{"compound": "Nb2CoIr3 intermetallic", "space_group": "R-3m", "method": "HSE06 hybrid DFT", "remark": "doubtful: the cell isn't fully relaxed", "V/N [Å³/atom]": 15.2}